Q: What does r2SCAN give for an oxygen-for-carbon substitution (O_C) in 2H-silicon carbide [P63mc, #186] (1/18 substitution)?
A: The onset of strong absorption (10 per μm) is 1.223 eV, the reflectance at 589 nm is 18.59 %, the refractive index at 589 nm is 2.472, the extinction coefficient at 589 nm is 0.302, the refractive index at 193 nm is 3.698 and the extinction coefficient at 193 nm is 1.410.

Q: What does PET-OMAD-S+D3(BJ) (machine-learned potential) give for a 2D sheet of Mo3S2Se3Te [Cm, #8] (1 monolayer)?
A: The cleavage energy is 0.92 J/m2.

Task: estimate the PBEsol result for a boron-for-carbon substitution (B_C) in tantalum aluminum carbide Ta3Al2C [P4132, #213] (1/4 substitution).
Answer: theoretical gap between filled and empty levels 0.000 eV

Q: What does AM05 give for the lead(IV) oxide (0 0 1) surface [Pnma, #62] (14.1 Å slab) (remark: doubtful: the cells may differ in a second way, such as a distortion that only some of them made, so their differences needn't come from the stated change)?
A: The theoretical band gap is 0.15 eV.
In the lab, bulk PbO2 (β, P42/mnm) shows an optical gap of 1.7 eV.

Task: estimate the LDA result for a bismuth-for-silicon substitution (Bi_Si) in zirconium orthosilicate [I41/amd, #141] (1/8 substitution).
Answer: net spin moment of the cell 0.999 μB and largest spin moment on one atom 0.162 μB

Q: What does MACE-MPA-0 (machine-learned potential) give for PtAg3 [I4/mmm]?
A: The lowest optical phonon at the zone centre (negative if imaginary) is 98.42 cm⁻¹.

Q: What does EAM (force field) give for the Co-Pt-Cu compound CoPtCu2 [I4/mmm, #139] (remark: without LO-TO splitting)?
A: The top optical phonon is 274 cm-1.

Q: What does MS-PBEl give for magnesium silicide [Pnma, #62]?
A: The density of states within about 0.4 eV of the Fermi level is 0.180 states/eV per atom.

Task: estimate the PET-OMat-S (machine-learned potential) result for the (11-20) surface of PdAu3In3Sn3 [P3m1] (6.7 Å film).
Answer: surface energy 0.54 J/m2

Q: What does HSE06 give for a gold-for-iridium substitution (Au_Ir) in Hf-Ir-Al compound HfIrAl2 [Cmcm, #63] (1/8 substitution)?
A: The substitution energy is 1.02 eV.

Q: What does rVV10 give for a 2D sheet of WSTe [Imm2, #44] (1 monolayer)?
A: The hole mass (harmonic mean over directions) is 0.456 m_e.

Task: estimate the PBEsol result for In2Ga3As3Sb2 [Imm2, #44] (remark: without LO-TO splitting).
Answer: top optical phonon 249 cm-1